Calculated properties

barium tantalum oxide (Ba3Ta2O8) (space group R-3m) / GGA-PBEsol / me* 0.42 m0
silver niobium oxide (AgNbO3) (space group R-3) / GLLB-SC / me* 1.15 m0
Ga4Al2P3N3 (space group C222) / GGA-PBEsol / me* 0.16 m0
indium telluride (InTe) (space group R3m) / r2SCAN+D3(BJ) / me* 0.24 m0 [lab value: InTe (tetragonal, I4/mcm): electron mass = 0.09 m_e]
aluminum hafnium zirconium oxide (Al4HfZrO10) (space group Amm2) / GGA-PBEsol (remark: doubtful) / me* 4.47 m0
MoSSe (space group C2/m) / PBE+D3(BJ) (remark: doubtful) / me* 0.56 m0
K4Se3S3 (space group P1) / GGA-PBEsol / me* 0.48 m0
CdI2-type MgI2, freestanding sheet, 1L nanosheet / GLLB-SC / me* 0.39 m0